DFT results

formula; system; method; remark; length of the shortest germanium–germanium bond [Å]; maximum bond distance r_max(Ge–Ge) [Å]; Ge–N(ads) bond length [Å]
H-terminated Ge(100)-(2×1) (one H per dimer atom); "surface Ge atom (bonded to 3 Ge, and to N of the adsorbate; 0.1 Å above the adsorbate-free surface's top heavy atom) beside the adsorbed product of the step Ge-H* + SiH3(NiPr2) → Ge-NiPr2* + SiH4, adsorbate coverage of 0.78 per nm²"; r²SCAN+rVV10; the product may have lower forms; 2.48; 2.51; 1.83